DFT results

| formula | space group | system | theory | result |
|---|---|---|---|---|
| zirconium rhodium phosphide Zr4Rh12P | Im-3m, No. 229 | - | r2SCAN meta-GGA | unscreened free-electron (Drude) plasma energy 4.05 eV; energy of the lowest-lying plasmon 10.18 eV; absorptance averaged over the solar spectrum in the opaque limit 42 %; T_vis of a 10 nm film 14 %; mean imaginary dielectric constant ε₂ due to interband transitions at wavelengths of 800 to 2500 nm 34 |
| scandium chromium oxide Sc6CrO12 | R-3, No. 148 | - | r2SCAN meta-GGA | m_e* (DOS) 16 mₑ; electron effective density of states (Nc) at 300 K 1.6e+21 cm^-3; ΔE to next CB 0.00 eV; effective mass of a hole (m*_h) 3.3 mₑ; m*_DOS,h 6.0 mₑ; effective valence band density of states (300 K) 3.7e+20 cm^-3 |
| strontium iridium germanide SrIrGe2 | Cmcm, No. 63 | 193Ir Mössbauer spectroscopy | r2SCAN meta-GGA | Ir isomer shift δ (vs. Ir metal) 0.63 mm/s |
| MgCu3Au4 | Pmma | - | r2SCAN meta-GGA | shortest Cu–Au distance 2.67 Å; shortest Mg–Au distance 2.74 Å |
| copper zinc silicide Cu4ZnSi | Cmcm, No. 63 | - | r2SCAN meta-GGA | unscreened free-electron (Drude) plasma energy 6.86 eV; minimum unscreened ħω_p over polarizations 5.84 eV; energy of the lowest-lying plasmon 15.73 eV; −Re(ε)/Im(ε) at a wavelength of 633 nm 1.1; absorptance averaged over the solar spectrum in the opaque limit 24 %; T_vis of a 10 nm film 31 % |
| C10H14O4 | C2 | - | HSE06 hybrid DFT | calculated lowest direct bandgap 7.58 eV; calculated E_g (with SOC) 7.58 eV |
| rubidium nickel fluoride Rb2NiF6 | Fm-3m, No. 225 | - | r²SCAN+U | pressure coefficient of the band gap dE_g/dP -9.5 meV/GPa; calculated change in band gap per unit volumetric strain 0.21 eV; calculated direct-gap volume deformation potential a_V 0.18 eV; hydrostatic bulk modulus 22.2 GPa |
| PdSn4 intermetallic | Ccce, No. 68 | - | r2SCAN meta-GGA | width of the hyperbolic frequency range 0.00 eV; mean imaginary dielectric constant ε₂ due to interband transitions at wavelengths of 800 to 2500 nm 70 |